Compound, Case, Functional, Remark, Result
monoclinic HfO2(-111) hydroxylated to 2.3 OH/nm² at terminal sites and 2.3 OH/nm² at bridging sites, "full inhibitor layer of (dimethylamino)trimethylsilane (bound by SiMe3(NMe2) + H* → SiC3H9* + C2H7N), in-plane cell area 1.31 nm², areal density of 3.1 molecules/nm²", ωB97M-V//r2SCAN+rVV10, r2SCAN+rVV10 missed its lab check on layers' densities and losses, average ΔE of reaction per molecule -1.08 eV
bare TiN(100) surface, "reaction [C6H6N]* + TiI4 → I* + [C6H6N]TiI3* at a full inhibitor layer of aniline (bound by aniline → C6H6N* + ½ H2; 4.5 per nm²), less one molecule per cell,, slab cell with a surface area of 1.78 nm²", rev-vdW-DF2//r2SCAN+rVV10, not checked against measurements; its electronic state is in doubt, activation barrier from the adsorbed state 0.95 eV
amorphous SiO2 surface with an OH density of 4.1 nm⁻² and chemisorbed O-Co(C5H5)* formed when cobaltocene reacts at O-H* and releases CpH, "reaction Co(C5H5)* + H2 → CoH* + CpH, slab cell with a surface area of 1.45 nm²", optB88-vdW//r2SCAN+rVV10, not checked against measurements; a spin crossing wasn't calculated; one patch of a glass that a learned potential made; the precursor's own reaction is doubtful; the slab has a lower form, activation barrier from the adsorbed state 0.75 eV; E_TS relative to the separated reactants -0.07 eV
Cu(111) (clean surface), "reaction Ru(dmpd)2 → Ru(dmpd)* + dmpd* (Ru(dmpd)2 = bis(2,4-dimethylpentadienyl)ruthenium), surface cell area 1.48 nm², p = 10 Pa", transition-state theory on rev-vdW-DF2//r2SCAN+rVV10, "this method missed its lab check on sticking probabilities; from a constrained structure, not a true saddle; with estimated vibrations", base-10 logarithm of the unimolecular rate constant from the adsorbed state in s⁻¹ at 250 °C -3.3